Calculated properties

According to r2SCAN+rVV10//rev-vdW-DF2, the elementary step SiH4* → SiH3* + H* on the Si termination of tetragonal MoSi2(112) at 16.9 nm⁻² F precoverage (1.24 nm² cell) (remark: the same calculation in rev-vdW-DF2 missed its lab check on clean surfaces' barriers; the surface itself rearranges; the layer rearranges into a higher form than its reference, and a lower one may exist; the layer has a lower arrangement that the search missed; may include a further rebuilding of the surface) has a reverse activation energy relative to the separately adsorbed products of 1.19 eV.

According to rev-vdW-DF2, the reaction Si3H8* → SiH3SiH2* + SiH3* on Ru/Si-terminated CsCl-type RuSi(110) precovered with 3.1 PF3 per nm² (0.97 nm² cell) (remark: this method missed its lab check on clean surfaces' barriers; an adsorbate has partly split; the saddle has no imaginary mode on a rigid slab; the barrier may be too low, as DFT didn't follow the whole path) has a reverse activation energy relative to the separately adsorbed products of 2.13 eV.

According to optB88-vdW//rev-vdW-DF2, the reaction Ni(CH2CHCH2)2* → Ni(CH2CHCH2)(CH2CCH2)* + H* on Ni-terminated δ-Ni2Si(100) (axes b < a < c) precovered with 8.6 SiCl per nm² (1.05 nm² cell) (remark: the same calculation in rev-vdW-DF2 missed its lab check on clean surfaces' barriers; the surface itself rearranges; the layer rearranges into a lower form than its reference; an adsorbed state may be short-lived; the layer has a lower arrangement that the search missed; the layer rearranges into a higher form than its reference, and a lower one may exist; the barrier may be too low, as DFT didn't follow the whole path) has a reverse activation energy relative to the separately adsorbed products of 3.24 eV.

At the optB88-vdW//rev-vdW-DF2 level, the loss of one N atom from adsorbed N2O to the Ir(111) surface, leaving NO* and N*, at a CO precoverage of 7.8 per nm² (1.03 nm² cell) (remark: the same calculation in rev-vdW-DF2 missed its lab check on clean surfaces' barriers; the barrier may be too high, as the path starts above the reactants' lowest state; the layer rearranges into a higher form than its reference, and a lower one may exist) shows a reverse activation energy relative to the separately adsorbed products of 1.44 eV, a transition-state energy relative to the gas-phase reactant of 0.40 eV and a TS energy shift, covered minus clean surface, gas-referenced of 0.62 eV.